[HISS] TiSn3S4Te4 in C2/m, #12, Cl at the S position, 1/12 substitution: density of states within about 0.4 eV of the Fermi energy = 0.166 states/eV per atom
[PET-MAD-S 1.6 (machine-learned potential)] Sr3AsBi(100) surface in Pmmn, #59, t_film = 4.8 Å: surface energy σ = 0.65 J/m2